First-principles data

Compound & Symmetry & System & Method & Remark & Result \\
\hline
Pb$_7$S$_2$Se$_2$Te$_3$ & P$\bar{1}$ & (110)-oriented surface, 8.5 Å film & r²SCAN+rVV10 & - & surface energy per unit area 0.5 J/m² \\
NiAg$_7$Al$_8$ & Pm$\bar{3}$m & - & HSE03 & - & calculated E$_g$ 0.0 eV \\
Ga$_2$AlAs$_3$ & C222$_1$ & indium dopant on a gallium site ($\mathrm{In_{Ga}}$) (site 1 of 2), 1 in 8 & r²SCAN+SOC & - & calculated widest DOS gap near the Fermi level E$_F$ 1.229 eV; calculated E$_{LUMO}$ − E$_{HOMO}$ 1.229 eV \\
Nb$_5$Si$_3$ (pentaniobium trisilicide) & Fmmm & zinc dopant on a niobium site ($\mathrm{Zn_{Nb}}$) (site 3 of 3), 1 in 20 & r²SCAN & - & density of electronic states g(E) within roughly 0.4 eV on either side of the Fermi level 0.368 states/eV per atom \\
4H-stannic sulfide & P6$_3$mc & zinc dopant on a tin site ($\mathrm{Zn_{Sn}}$), 1 in 8 & r²SCAN & doubtful: it includes the strain energy of another functional's geometry & substitution energy E$_{sub}$ 2.2 eV \\
Ca$_8$PtIn$_2$ & C2/m & (001)-oriented surface, 20.2 Å film & r²SCAN & - & WF 2.9 eV \\
Hg2Zn5S6Se & Cm & N substituting for S (site 1 of 6), 16.7% N & r²SCAN50 & doubtful: the k-mesh, or the interpolation on it, may be too coarse & calculated widest DOS gap near the Fermi level E$_F$ 1.810 eV; total magnetic moment per cell 0.333 μ_B; highest spin moment of any atom 0.277 μ_B \\
CdHg$_2$STe$_2$ & C2 & neutral cadmium vacancy ($\mathrm{V_{Cd}}$), 24-atom cell, from the pure elements & HSE06 & doubtful: it includes the strain energy of another functional's geometry & energy of formation 3.0 eV \\
V$_2$Sn$_2$S$_3$Se$_5$ & - & neutral sulfur vacancy ($\mathrm{Vac_{S}}$) (site 2 of 3) in a sheet, 36-atom cell & HSE06 & - & calculated widest DOS gap near the Fermi level E$_F$ 0.873 eV; total magnetic moment per cell 8 μ_B; highest spin moment of any atom 1.706 μ_B \\
ZnMoF$_6$ & R$\bar{3}$ & (11$\bar{2}$0)-oriented surface, 7.8 Å film & HSE06 & doubtful: it includes the strain energy of another functional's geometry & surface energy per unit area 0.6 J/m² \\
Hf$_5$GaSb$_3$ & P6$_3$/mcm & germanium dopant on a gallium site ($\mathrm{Ge_{Ga}}$), 1 in 4 & BLYP & - & density of electronic states g(E) within roughly 0.4 eV on either side of the Fermi level 0.422 states/eV per atom \\
Ba2CdZnO2S2 & P3m1 & - & SevenNet-0+D3(BJ) (machine-learned potential) & - & Voigt–Reuss–Hill shear modulus 19.65 GPa; Young's modulus (Voigt–Reuss–Hill average) 52.89 GPa; single-crystal elastic constant C11 80.03 GPa; single-crystal elastic constant C12 45.28 GPa; single-crystal elastic constant C13 45.97 GPa; single-crystal elastic constant C33 80.21 GPa \\
MgC2 & P42/mnm & Au substituting for Mg, 1 in 16 & mBEEF & doubtful: it includes the strain energy of another functional's geometry & substitution energy E$_{sub}$ 3.7 eV \\
Ti4Cu5Ag7 & P-43m & - & PBEsol & doubtful: the cell and its end members may not have kept one structure & mixing enthalpy with respect to Fm$\bar{3}$m TiCu$_3$ and Fm$\bar{3}$m TiAg$_3$ 71.92 meV/atom \\
Zr$_2$Al$_3$ & Fdd2 & (100)-oriented surface, 4.8 Å film & r²SCAN & - & surface energy per unit area 1.9 J/m² \\
Y$_3$Se$_2$ & R$\bar{3}$c & (10$\bar{1}$0)-oriented surface, 7.9 Å film & PBEsol & - & WF 3.1 eV \\